ScHfRh intermetallic (No. 129) by DFT-r2SCAN -> g(EF) 0.60 per eV per atom